{"compound": "gas-phase reaction of Ir(CH2CHCH2)(CO)3 with CH3OH giving the oxidative-addition product IrH(CH2CHCH2)(CH3O)(CO)3", "method": "r2SCAN-D4//ωB97X-D3(BJ)", "remark": "the same calculation in ωB97M-V missed its lab check on transition metals' reaction enthalpies", "298 K reaction enthalpy [kJ/mol]": 55.3}
{"compound": "the gas-phase ligand exchange GeCl4 + GeH4 → GeHCl3 + GeH3Cl", "method": "CCSD(T)//ωB97X-D3(BJ)", "remark": "not checked against measurements", "298 K reaction enthalpy [kJ/mol]": -4.9}
{"compound": "reaction of Ta(CH3)3(NH2)Cl with NH3 to form Ta(CH3)3(NH2)2 and HCl in the gas phase", "method": "CCSD(T)//ωB97X-D3(BJ)", "remark": "the same calculation in ωB97M-V missed its lab check on transition metals' reaction enthalpies", "298 K reaction enthalpy [kJ/mol]": 83.1}
{"compound": "reaction of Pt(CH2CHCH2)2 with CH3CH2OH to form Pt(CH2CHCH2)(CH3CH2O) and CH3CHCH2 in the gas phase", "method": "CCSD(T)//ωB97X-D3(BJ)", "remark": "the same calculation in ωB97M-V missed its lab check on transition metals' reaction enthalpies", "298 K reaction enthalpy [kJ/mol]": 62.4}
{"compound": "gas-phase reaction of CoH(PF3)3 with SiH2Cl2 giving the oxidative-addition product CoH2(SiHCl2)(PF3)3", "method": "ωB97M-V//ωB97X-D3(BJ)", "remark": "this method missed its lab check on transition metals' reaction enthalpies", "298 K reaction enthalpy [kJ/mol]": -132.7, "ΔG_rxn (100 °C, 1 bar) [kJ/mol]": -59.7, "ΔG_rxn (200 °C, 1 bar) [kJ/mol]": -39.6, "ΔG_rxn (300 °C, 1 bar) [kJ/mol]": -19.5, "ΔG_rxn (400 °C, 1 bar) [kJ/mol]": 0.5}
{"compound": "the gas-phase protolysis SiF2(CH3)(N(CH3)2) + HF → SiF3N(CH3)2 + CH4", "method": "ωB97M-V//ωB97X-D3(BJ)", "298 K reaction enthalpy [kJ/mol]": -143.0, "ΔG_rxn (100 °C, 1 bar) [kJ/mol]": -138.0, "ΔG_rxn (200 °C, 1 bar) [kJ/mol]": -136.4, "ΔG_rxn (300 °C, 1 bar) [kJ/mol]": -134.4, "ΔG_rxn (400 °C, 1 bar) [kJ/mol]": -132.3}
{"compound": "gas-phase formation of NbH4Cl and SiH3Cl from NbH3Cl2 and SiH4 via ligand exchange", "method": "PW6B95-D3(BJ)//ωB97X-D3(BJ)", "remark": "not checked against measurements", "298 K reaction enthalpy [kJ/mol]": 126.1}
{"compound": "reaction of Al(CH3O)Cl2 with CH3OH to form Al(CH3O)2Cl and HCl in the gas phase", "method": "r2SCAN-D4//ωB97X-D3(BJ)", "298 K reaction enthalpy [kJ/mol]": 20.6}
{"compound": "the gas-phase protolysis Co(acac)2 + HN(CH3)2 → Co(N(CH3)2)(acac) + Hacac", "system": "Hacac: acetylacetone (enol), acac: acetylacetonate", "method": "PW6B95-D3(BJ)//ωB97X-D3(BJ)", "remark": "the same calculation in ωB97M-V missed its lab check on transition metals' reaction enthalpies", "298 K reaction enthalpy [kJ/mol]": 151.7}
{"compound": "the gas-phase ligand exchange TaH2Br3 + SiH4 → TaH3Br2 + SiH3Br", "method": "r2SCAN-D4//ωB97X-D3(BJ)", "remark": "not checked against measurements", "298 K reaction enthalpy [kJ/mol]": 80.3}
{"compound": "the gas-phase abstraction Ru(CH2CHCHCH2)(PhEt) + Br → Ru(cyclo[C(CH2CH2)CHCHCHCHCH])(CH2CHCHCH2) + HBr", "system": "PhEt: ethylbenzene", "method": "PBE0-D3(BJ)//ωB97X-D3(BJ)", "remark": "the same calculation in ωB97M-V missed its lab check on transition metals' reaction enthalpies", "298 K reaction enthalpy [kJ/mol]": 50.5}
{"compound": "reaction of WBr5 with CH3SH to form W(CH3S)Br4 and HBr in the gas phase", "method": "r2SCAN-D4//ωB97X-D3(BJ)", "remark": "the same calculation in ωB97M-V missed its lab check on transition metals' reaction enthalpies; strong spin-orbit coupling is left out", "298 K reaction enthalpy [kJ/mol]": -29.4}
{"compound": "bimolecular gas-phase abstraction step GeH3 + MoCl5 → GeH3Cl + MoCl4", "method": "PBE0-D3(BJ)//ωB97X-D3(BJ)", "remark": "the same calculation in ωB97M-V missed its lab check on transition metals' reaction enthalpies", "298 K reaction enthalpy [kJ/mol]": -226.1}
{"compound": "reaction of Si(NH2)3(OCH3) with NH3 to form Si(NH2)4 and CH3OH in the gas phase", "method": "PW6B95-D3(BJ)//ωB97X-D3(BJ)", "298 K reaction enthalpy [kJ/mol]": 48.3}
{"compound": "gas-phase ligand exchange TiHCpCl2 + AlH3 → TiH2CpCl + AlH2Cl", "method": "PBE0-D3(BJ)//ωB97X-D3(BJ)", "remark": "not checked against measurements", "298 K reaction enthalpy [kJ/mol]": 31.6}
{"compound": "protolysis reaction AlF3(g) + (CH3)3CNH2(g) → Al((CH3)3CNH)F2(g) + HF(g)", "method": "r2SCAN-D4//ωB97X-D3(BJ)", "298 K reaction enthalpy [kJ/mol]": 78.6}
{"compound": "gas-phase silylation NbH3Cp2 + SiH4 → NbH2(SiH3)Cp2 + H2", "method": "ωB97M-V//ωB97X-D3(BJ)", "remark": "not checked against measurements", "298 K reaction enthalpy [kJ/mol]": -31.2, "ΔG_rxn (100 °C, 1 bar) [kJ/mol]": -19.1, "ΔG_rxn (200 °C, 1 bar) [kJ/mol]": -16.4, "ΔG_rxn (300 °C, 1 bar) [kJ/mol]": -14.0, "ΔG_rxn (400 °C, 1 bar) [kJ/mol]": -11.9}
{"compound": "reaction of Ga(OH)F2 with H2O to form Ga(OH)2F and HF in the gas phase", "method": "PBE0-D3(BJ)//ωB97X-D3(BJ)", "298 K reaction enthalpy [kJ/mol]": 18.9}
{"compound": "gas-phase abstraction Rh(EtCp)(CO)2 + Cl → Rh(cyclo[C(CHCH3)CHCHCHCH])(CO)2 + HCl", "method": "ωB97M-V//ωB97X-D3(BJ)", "remark": "this method missed its lab check on transition metals' reaction enthalpies", "298 K reaction enthalpy [kJ/mol]": -61.8, "ΔG_rxn (100 °C, 1 bar) [kJ/mol]": -73.5, "ΔG_rxn (200 °C, 1 bar) [kJ/mol]": -76.7, "ΔG_rxn (300 °C, 1 bar) [kJ/mol]": -79.9, "ΔG_rxn (400 °C, 1 bar) [kJ/mol]": -83.1}
{"compound": "gas-phase reaction of RuH2(PF3)3 with Si2H6 giving the oxidative-addition product RuH2(SiH3)2(PF3)3", "method": "ωB97M-V//ωB97X-D3(BJ)", "remark": "this method missed its lab check on transition metals' reaction enthalpies; an atom bridges the metal and another atom in the product; the path may end in a higher isomer of the product", "298 K reaction enthalpy [kJ/mol]": -155.2, "ΔG_rxn (100 °C, 1 bar) [kJ/mol]": -85.1, "ΔG_rxn (200 °C, 1 bar) [kJ/mol]": -65.9, "ΔG_rxn (300 °C, 1 bar) [kJ/mol]": -46.8, "ΔG_rxn (400 °C, 1 bar) [kJ/mol]": -27.7}
{"compound": "the gas-phase silylation YCl3 + SiHCl3 → Y(SiCl3)Cl2 + HCl", "method": "r2SCAN-D4//ωB97X-D3(BJ)", "remark": "not checked against measurements; a species has a lower isomer; an atom bridges the metal and another atom in the product", "298 K reaction enthalpy [kJ/mol]": 151.5}
{"compound": "Al(N(CH3)2)3 + O → Al(CH3NCH2)(N(CH3)2)2 + OH in the gas phase", "method": "r2SCAN-D4//ωB97X-D3(BJ)", "298 K reaction enthalpy [kJ/mol]": -74.3}
{"compound": "the gas-phase oxidative addition TaHCp2 + HCl → TaH2Cp2Cl", "method": "r2SCAN-D4//ωB97X-D3(BJ)", "remark": "the same calculation in ωB97M-V missed its lab check on transition metals' reaction enthalpies; strong spin-orbit coupling is left out; the path may end in a higher isomer of the product", "298 K reaction enthalpy [kJ/mol]": -192.2}
{"compound": "reaction of WCl5F with HF to form WCl4F2 and HCl in the gas phase", "method": "r2SCAN-D4//ωB97X-D3(BJ)", "remark": "the same calculation in ωB97M-V missed its lab check on transition metals' reaction enthalpies", "298 K reaction enthalpy [kJ/mol]": -38.5}